Task: estimate the r2SCAN+rVV10 result for CuAlTeSe(010) surface [Cc].
Answer: depth of the conduction band minimum below the vacuum level in semilocal DFT 3.69 eV and semilocal IP 5.23 eV

Task: estimate the a search for hops corrected in HSE06 (with a learned potential, which alone relaxed some or all structures) result for praseodymium yttrium oxide (PrYO3) [Pnma].
Answer: hydrogen interstitial migration energy along the most favorable pathway (HSE06) 0.494 eV

Q: What does hybrid DFT (HSE06) give for MgSb4Se7 [P-3m1]?
A: The computed lowest direct bandgap is 0.50 eV and the computed Eg^SOC is 0.37 eV.

Task: estimate the r2SCAN+rVV10 result for Cd2P2Se6 [C2/m].
Answer: modulus of rigidity 15 GPa and Young's modulus 38 GPa